First-principles data

Q: What does HSE06 give for Ca2PoTe (P4/mmm)?
A: The Θ_D (elastic) is 220.0 K.

Q: What does r2SCAN give for Sc5GeS5 (No. 12)?
A: The Θ_D (elastic) is 498.5 K.

Task: estimate the PBEsol result for ordered Mg0.8Zn0.2Se (No. 119).
Answer: Θ_D (elastic) 245.5 K

Q: What does HSE06 give for AuPt (No. 59)?
A: The Θ_D (elastic) is 188.2 K.